Mg4Pd6BiSb (C2/m) | LDA (remark: doubtful: it includes the strain energy of another functional's geometry) | formation energy referenced to the P-3m1 phases of Mg2Pd3Sb and Mg2Pd3Bi: -0.530 meV per atom